Simulation summary

formula & space group & theory & result \\
\hline
In6GaSn5 & Immm & DFT (r2SCAN) & states at the Fermi level per eV per atom of its element (In 5s) 0.11; states at the Fermi level per eV per atom of its element (In 5p) 0.23; states at the Fermi level per eV per atom of its element (Ga 4s) 0.075; states at the Fermi level per eV per atom of its element (Ga 4p) 0.29; states at the Fermi level per eV per atom of its element (Sn 5s) 0.072; states at the Fermi level per eV per atom of its element (Sn 5p) 0.37 \\
Ge4P3 & R-3m & r2SCAN+rVV10 & states at the Fermi level per eV per atom of its element (Ge 4s) 0.074; states at the Fermi level per eV per atom of its element (Ge 4p) 0.16; states at the Fermi level per eV per atom of its element (P 3p) 0.18 \\
MgMnAlS4 & Imma & DFT (r2SCAN) & states at the Fermi level per eV per atom of its element (Mn 3d) 0.47; states at the Fermi level per eV per atom of its element (Al 3p) 0.009; states at the Fermi level per eV per atom of its element (S 3p) 0.24 \\
TaCo3 & R-3m & DFT (r2SCAN) & states at the Fermi level per eV per atom of its element (Ta 5d) 0.15; states at the Fermi level per eV per atom of its element (Co 3d) 0.87 \\
W5N6 & P63/mcm & DFT (r2SCAN) & states at the Fermi level per eV per atom of its element (W 5d) 0.12; states at the Fermi level per eV per atom of its element (N 2p) 0.022 \\
Sc4Ni5Zn & P4/mmm & DFT (r2SCAN) & states at the Fermi level per eV per atom of its element (Sc 3d) 0.49; states at the Fermi level per eV per atom of its element (Ni 3d) 0.43; states at the Fermi level per eV per atom of its element (Zn 3d) 0.005 \\
CaLaMg4Pt2 & Amm2 & DFT (r2SCAN) & states at the Fermi level per eV per atom of its element (Ca 3d) 0.54; states at the Fermi level per eV per atom of its element (La 5d) 1.24; states at the Fermi level per eV per atom of its element (La 4f) 0.15; states at the Fermi level per eV per atom of its element (Pt 5d) 0.16 \\
MgCu2Si2 & I4/mmm & DFT (r2SCAN) & states at the Fermi level per eV per atom of its element (Cu 3d) 0.15; states at the Fermi level per eV per atom of its element (Si 3p) 0.50 \\
Y2PtCu3Ga4 & P-4m2 & DFT (r2SCAN) & states at the Fermi level per eV per atom of its element (Y 4d) 0.82; states at the Fermi level per eV per atom of its element (Pt 5d) 0.41; states at the Fermi level per eV per atom of its element (Cu 3d) 0.13; states at the Fermi level per eV per atom of its element (Ga 4s) 0.040; states at the Fermi level per eV per atom of its element (Ga 4p) 0.41 \\
Pt5Ge & C2/m & DFT (r2SCAN) & states at the Fermi level per eV per atom of its element (Pt 5d) 0.71; states at the Fermi level per eV per atom of its element (Ge 4s) 0.064; states at the Fermi level per eV per atom of its element (Ge 4p) 0.16 \\
Au3Sn2Bi3 & Cmcm & r2SCAN+rVV10 & states at the Fermi level per eV per atom of its element (Au 5d) 0.088; states at the Fermi level per eV per atom of its element (Sn 5s) 0.086; states at the Fermi level per eV per atom of its element (Sn 5p) 0.36; states at the Fermi level per eV per atom of its element (Bi 6s) 0.025; states at the Fermi level per eV per atom of its element (Bi 6p) 0.50 \\
HfZr2Ni2Pd2As4 & Pm & DFT (r2SCAN) & states at the Fermi level per eV per atom of its element (Hf 5d) 0.16; states at the Fermi level per eV per atom of its element (Zr 4d) 0.17; states at the Fermi level per eV per atom of its element (Ni 3d) 0.15; states at the Fermi level per eV per atom of its element (Pd 4d) 0.063; states at the Fermi level per eV per atom of its element (As 4s) 0.004; states at the Fermi level per eV per atom of its element (As 4p) 0.065 \\
ScHf & P-6m2 & DFT (r2SCAN) & states at the Fermi level per eV per atom of its element (Sc 3d) 0.89; states at the Fermi level per eV per atom of its element (Hf 5d) 1.03 \\
CaAg2Ge2 & I4/mmm & DFT (r2SCAN) & states at the Fermi level per eV per atom of its element (Ca 3d) 0.20; states at the Fermi level per eV per atom of its element (Ag 4d) 0.073; states at the Fermi level per eV per atom of its element (Ge 4s) 0.036; states at the Fermi level per eV per atom of its element (Ge 4p) 0.39 \\
Sr3CrN3 & P63/m & DFT (r2SCAN) & states at the Fermi level per eV per atom of its element (Sr 4d) 0.16; states at the Fermi level per eV per atom of its element (Cr 3d) 0.17; states at the Fermi level per eV per atom of its element (N 2p) 0.021 \\
MgIrCuGa & F-43m & DFT (r2SCAN) & states at the Fermi level per eV per atom of its element (Ir 5d) 0.58; states at the Fermi level per eV per atom of its element (Cu 3d) 0.11; states at the Fermi level per eV per atom of its element (Ga 4s) 0.061; states at the Fermi level per eV per atom of its element (Ga 4p) 0.40 \\